Simulation summary

## Rh(CH₂CHCH₂)₃ adsorbed on Rh(111) already carrying 12.7 H adatoms per square nanometre, supercell area of 1.57 nm²
RPBE//rev-vdW-DF2 results
remark: the same calculation in rev-vdW-DF2 missed its lab check on clean surfaces; an adsorbed state may be short-lived; it may split as it lands; it binds differently on the clean surface
change in adsorption energy from the clean surface (positive if weaker): -0.02 eV

## SiH₄ on O-precovered (13.4 O/nm²) Ru/Si-terminated CsCl-type RuSi(110), supercell area of 0.97 nm²
r²SCAN+rVV10//rev-vdW-DF2 results
remark: the same calculation in rev-vdW-DF2 missed its lab check on clean surfaces; the surface itself rearranges; the layer rearranges into a lower form than its reference; it may split as it lands; an adsorbed state may be short-lived; may include a further rebuilding of the surface; it binds differently on the clean surface
change in adsorption energy from the clean surface (positive if weaker): 1.49 eV

## HCO adsorbed on a Ru(0001) slab already carrying 1.3 chd per nm², 1.59 nm² cell, chd: 1,3-cyclohexadiene
RPBE//rev-vdW-DF2 results
remark: the same calculation in rev-vdW-DF2 missed its lab check on clean surfaces; an adsorbed state may be short-lived; the search may have missed a lower arrangement of the layer; the clean surface's cell may differ in width
change in adsorption energy from the clean surface (positive if weaker): 0.00 eV

## AlCl3 adsorbed on Al-terminated RuAl(100) precovered with 1.9 dmbd per nm², 1.61 nm² cell, dmbd: 2,3-dimethylbutadiene
r²SCAN+rVV10//rev-vdW-DF2 results
remark: the same calculation in rev-vdW-DF2 missed its lab check on clean surfaces; the clean surface's cell may differ in width
change in adsorption energy from the clean surface (positive if weaker): 0.03 eV

## N₂H₄* on Ir(211) at an EtCp precoverage of 1.6 nm⁻², supercell area of 1.82 nm²
RPBE//rev-vdW-DF2 results
remark: the same calculation in rev-vdW-DF2 missed its lab check on clean surfaces; the clean surface's cell may differ in width
change in adsorption energy from the clean surface (positive if weaker): 0.50 eV

## SiH3SiH2SiH2 adsorbed on Si-terminated NbSi2(10-12) precovered with 13.7 Si per nm², 1.53 nm² cell
r²SCAN+rVV10//rev-vdW-DF2 results
remark: the same calculation in rev-vdW-DF2 missed its lab check on clean surfaces; an adsorbed state may be short-lived; the layer has a lower arrangement that the search missed
change in adsorption energy from the clean surface (positive if weaker): 0.82 eV

## Si₂Cl₆ adsorbed on Co/Si-terminated CoSi(100) precovered with 1.9 (EtCp) per nm², supercell area of 1.56 nm²
rev-vdW-DF2 results
remark: this method missed its lab check on clean surfaces; an adsorbed state may be short-lived; the clean surface's cell may differ in width
change in adsorption energy from the clean surface (positive if weaker): 0.30 eV

## HCO adsorbed on Mo(321) precovered with 1.8 acac per nm², 1.67 nm² cell, acac: acetylacetonate
RPBE//rev-vdW-DF2 results
remark: the same calculation in rev-vdW-DF2 missed its lab check on clean surfaces; the layer has a lower arrangement that the search missed; the clean surface's cell may differ in width
change in adsorption energy from the clean surface (positive if weaker): 0.14 eV

## adsorbed MoO₂Br₂ on Si-terminated Mo₃Si(110) carrying 5.9 pre-adsorbed I per nm², supercell area of 1.35 nm²
optB88-vdW//rev-vdW-DF2 results
remark: the same calculation in rev-vdW-DF2 missed its lab check on clean surfaces; the layer rearranges into a higher form than its reference, and a lower one may exist; it may split as it lands
change in adsorption energy from the clean surface (positive if weaker): 2.70 eV

## Al(CH₃)₂Cl on NiAl(110) (Al/Ni termination) precovered by 1,4-diisopropyl-1,4-diazabutadiene at 1.2 per nm², 1.64 nm² cell, iPr-dad: 1,4-diisopropyl-1,4-diazabutadiene
optB88-vdW//rev-vdW-DF2 results
remark: the same calculation in rev-vdW-DF2 missed its lab check on clean surfaces; the clean surface's cell may differ in width
change in adsorption energy from the clean surface (positive if weaker): -0.30 eV

## SiHCl3 adsorbed on Ni/Si-terminated NiSi(111) precovered with 1.9 Me-amd per nm², 1.54 nm² cell, Me-amd: N,N'-dimethylacetamidinate
optB88-vdW//rev-vdW-DF2 results
remark: the same calculation in rev-vdW-DF2 missed its lab check on clean surfaces; the clean surface's cell may differ in width
change in adsorption energy from the clean surface (positive if weaker): -0.28 eV

## adsorbed Al(C₂H₅)₃ on Al-terminated Al₃Ta(110) carrying 5.0 pre-adsorbed I per nm², supercell area of 1.4 nm²
optB88-vdW//rev-vdW-DF2 results
remark: the same calculation in rev-vdW-DF2 missed its lab check on clean surfaces; an adsorbed state may be short-lived; it may split as it lands; it binds differently on the clean surface
change in adsorption energy from the clean surface (positive if weaker): 0.56 eV

## SiH₃N(CH₃)₂* on Si-terminated tetragonal WSi₂(112) with Cl* preadsorbed at 8.0 nm⁻², supercell area of 1.24 nm²
r²SCAN+rVV10//rev-vdW-DF2 results
remark: the same calculation in rev-vdW-DF2 missed its lab check on clean surfaces; the surface itself rearranges; the layer has a lower arrangement that the search missed; may include a further rebuilding of the surface; it binds differently on the clean surface
change in adsorption energy from the clean surface (positive if weaker): 1.01 eV

## AlI3 adsorbed on Al/Sc-terminated Al3Sc(111) precovered with 4.3 N(CH3)2 per nm², 1.16 nm² cell
RPBE//rev-vdW-DF2 results
remark: the same calculation in rev-vdW-DF2 missed its lab check on clean surfaces; an adsorbed state may be short-lived; it binds differently on the clean surface
change in adsorption energy from the clean surface (positive if weaker): 1.80 eV

## Ti(CH₃)Cl₃/C54-TiSi₂(111) (Si termination, CH₃ precoverage 8.8 nm⁻²), supercell area of 1.36 nm²
rev-vdW-DF2 results
remark: this method missed its lab check on clean surfaces; the surface itself rearranges; an adsorbed state may be short-lived; it may split as it lands; may include a further rebuilding of the surface; it binds differently on the clean surface
change in adsorption energy from the clean surface (positive if weaker): 0.68 eV

## adsorbed SiH₃Cl on Si-terminated TaSi₂(101̄2) carrying 7.9 pre-adsorbed Br per nm², supercell area of 1.53 nm²
r²SCAN+rVV10//rev-vdW-DF2 results
remark: the same calculation in rev-vdW-DF2 missed its lab check on clean surfaces; the surface itself rearranges; an adsorbed state may be short-lived; it may split as it lands; the layer has a lower arrangement that the search missed; may include a further rebuilding of the surface; it binds differently on the clean surface
change in adsorption energy from the clean surface (positive if weaker): 0.76 eV

## SiH2Cl2 adsorbed on Si-terminated CoSi2(111) precovered with 3.4 (EtCp) per nm², 1.49 nm² cell
r²SCAN+rVV10//rev-vdW-DF2 results
remark: the same calculation in rev-vdW-DF2 missed its lab check on clean surfaces; the layer has a lower arrangement that the search missed; the clean surface's cell may differ in width
change in adsorption energy from the clean surface (positive if weaker): -0.05 eV

## Al(CH3)2Cl adsorbed on Al-terminated θ-CuAl2(001) precovered with 2.2 Me-amd per nm², 1.83 nm² cell, Me-amd: N,N'-dimethylacetamidinate
optB88-vdW//rev-vdW-DF2 results
remark: the same calculation in rev-vdW-DF2 missed its lab check on clean surfaces; the layer rearranges into a lower form than its reference; the clean surface's cell may differ in width
change in adsorption energy from the clean surface (positive if weaker): -0.29 eV